Computed values

## CdSnPSb in R3m
PW91 results
density of states within about 0.2 eV of the Fermi energy: 0.392 states/eV per atom